{"compound": "amorphous InGaZnO4 (cooled at 3 K/ps)", "system": "O atom (neighbours Zn at 1.89 Å (which has 5 O), Zn at 1.94 Å (4 O), Zn at 1.99 Å (5 O), Zn at 2.10 Å (5 O)), defect-free, quenched sample 5, 1 eV broadening, energy scale calibrated to ZnO's measured peak", "method": "r2SCAN with a full core hole", "remark": "not checked against measurements; a learned potential made the glass", "O K-edge XANES peak height (absolute cross section, peak 1 of 2) [Mb]": 1.28, "X-ray absorption cross-section σ at the 2nd of 2 O K-edge peaks [Mb]": 0.65}
{"compound": "a-In-Zn-O (cation ratio In:Zn = 2:1)", "system": "O atom (neighbours Zn at 1.92 Å (which has 3 O), In at 2.06 Å (6 O), In at 2.09 Å (4 O); 2.63 Å from the defect) at an O vacancy (charge +2; the missing O was bonded to 3 In; nearest metals In at 2.4 Å, In at 2.5 Å, Zn at 2.8 Å, In at 3.2 Å and In at 3.4 Å), 1 eV broadening, energy scale calibrated to ZnO's measured peak", "method": "LAK with a full core hole on r2SCAN geometries", "remark": "not checked against measurements; a learned potential made the glass", "O K-edge XANES peak height (absolute cross section, peak 1 of 3) [Mb]": 0.94, "X-ray absorption cross-section σ at the 2nd of 3 O K-edge peaks [Mb]": 0.62, "σ_peak (O K-edge XAS, peak 3 of 3) [Mb]": 0.54}
{"compound": "amorphous In-Ga oxide (In:Ga = 1:5)", "system": "O atom (neighbours Ga at 1.83 Å (which has 4 O), Ga at 1.89 Å (4 O), Ga at 2.14 Å (5 O); 1.45 Å from the defect) at an O vacancy (charge +2; the missing O was bonded to 1 In and 2 Ga; nearest metals Ga at 1.7 Å, Ga at 2.3 Å, In at 2.5 Å, Ga at 3.0 Å and Ga at 3.2 Å), 1 eV broadening, energy scale calibrated to ZnO's measured peak", "method": "r2SCAN with half a core hole", "remark": "not checked against measurements; a learned potential made the glass", "O K-edge XANES peak height (absolute cross section, peak 1 of 3) [Mb]": 1.44, "X-ray absorption cross-section σ at the 2nd of 3 O K-edge peaks [Mb]": 0.75, "σ_peak (O K-edge XAS, peak 3 of 3) [Mb]": 0.60}
{"compound": "a-Ga-Zn-O (cation ratio Ga:Zn = 2:1)", "system": "O atom (neighbours Ga at 1.81 Å (which has 4 O), Zn at 1.93 Å (4 O), Ga at 1.93 Å (5 O); 3.43 Å from the defect) at an O vacancy (charge +2; the missing O was bonded to 2 Ga and 1 Zn; nearest metals Ga at 1.9 Å, Ga at 2.0 Å, Zn at 2.0 Å, Zn at 3.2 Å and Ga at 3.3 Å), 1 eV broadening, energy scale calibrated to ZnO's measured peak", "method": "LAK with a full core hole on r2SCAN geometries", "remark": "not checked against measurements; a learned potential made the glass; includes a lasting rearrangement of the glass", "O K-edge XANES peak height (absolute cross section, peak 1 of 3) [Mb]": 1.06, "X-ray absorption cross-section σ at the 2nd of 3 O K-edge peaks [Mb]": 0.86, "σ_peak (O K-edge XAS, peak 3 of 3) [Mb]": 0.59}
{"compound": "a-In-Zn-O (cation ratio In:Zn = 1:5)", "system": "O atom (neighbours Zn at 1.96 Å (which has 4 O), Zn at 2.03 Å (4 O), Zn at 2.03 Å (4 O), In at 2.16 Å (5 O)), defect-free, quenched sample 6, rearranged to a lower form, 1 eV broadening, energy scale calibrated to ZnO's measured peak", "method": "r2SCAN with a full core hole", "remark": "not checked against measurements; a learned potential made the glass", "O K-edge XANES peak height (absolute cross section, peak 1 of 4) [Mb]": 1.07, "X-ray absorption cross-section σ at the 2nd of 4 O K-edge peaks [Mb]": 0.75, "σ_peak (O K-edge XAS, peak 3 of 4) [Mb]": 0.68, "σ_peak (O K-edge, peak 4 of 4) [Mb]": 0.50}
{"compound": "a-In-Ga-O (cation ratio In:Ga = 1:2)", "system": "O atom (neighbours Ga at 1.86 Å (which has 4 O), In at 2.06 Å (4 O), In at 2.14 Å (5 O)), defect-free, quenched sample 8, 1 eV broadening, energy scale calibrated to ZnO's measured peak", "method": "r2SCAN with a full core hole", "remark": "not checked against measurements; a learned potential made the glass", "O K-edge XANES peak height (absolute cross section, peak 1 of 3) [Mb]": 0.94, "X-ray absorption cross-section σ at the 2nd of 3 O K-edge peaks [Mb]": 0.79, "σ_peak (O K-edge XAS, peak 3 of 3) [Mb]": 0.56}
{"compound": "a-Ga-Zn-O (cation ratio Ga:Zn = 5:1)", "system": "O atom (neighbours Ga at 1.82 Å (which has 4 O), Ga at 1.83 Å (4 O), Zn at 2.11 Å (5 O); 2.65 Å from the defect) at an O vacancy (charge +2; the missing O was bonded to 3 Ga; nearest metals Ga at 2.3 Å, Ga at 2.3 Å, Ga at 2.6 Å, Ga at 2.8 Å and Ga at 3.5 Å), 1 eV broadening, energy scale calibrated to ZnO's measured peak", "method": "r2SCAN with half a core hole", "remark": "not checked against measurements; a learned potential made the glass", "O K-edge XANES peak height (absolute cross section, peak 1 of 3) [Mb]": 1.09, "X-ray absorption cross-section σ at the 2nd of 3 O K-edge peaks [Mb]": 0.98, "σ_peak (O K-edge XAS, peak 3 of 3) [Mb]": 0.75}
{"compound": "a-In–Ga–Zn–O with cation ratio In:Ga:Zn = 2:3:1", "system": "O atom (neighbours Ga at 2.01 Å (which has 5 O), In at 2.04 Å (5 O), Ga at 2.08 Å (5 O), Ga at 2.18 Å (5 O)), defect-free, quenched sample 1, 1 eV broadening, energy scale calibrated to ZnO's measured peak", "method": "LAK with a full core hole on r2SCAN geometries", "remark": "not checked against measurements; a learned potential made the glass", "O K-edge XANES peak height (absolute cross section, peak 1 of 4) [Mb]": 1.22, "X-ray absorption cross-section σ at the 2nd of 4 O K-edge peaks [Mb]": 0.64, "σ_peak (O K-edge XAS, peak 3 of 4) [Mb]": 0.60, "σ_peak (O K-edge, peak 4 of 4) [Mb]": 0.56}
{"compound": "a-In–Ga–Zn–O with cation ratio In:Ga:Zn = 3:2:1", "system": "O atom (neighbours Zn at 1.91 Å (which has 4 O), In at 2.16 Å (5 O), In at 2.24 Å (6 O), In at 2.33 Å (6 O)), defect-free, quenched sample 2, 1 eV broadening, energy scale calibrated to ZnO's measured peak", "method": "r2SCAN with a full core hole", "remark": "not checked against measurements; a learned potential made the glass", "O K-edge XANES peak height (absolute cross section, peak 1 of 3) [Mb]": 1.27, "X-ray absorption cross-section σ at the 2nd of 3 O K-edge peaks [Mb]": 0.85, "σ_peak (O K-edge XAS, peak 3 of 3) [Mb]": 0.45}